Calculations on the MoWN (100) surface [I-4m2] (4.2 Å film) with PBE (remark: doubtful: it includes the strain energy of another functional's geometry) yield a surface energy γ of 1.9 J m-2.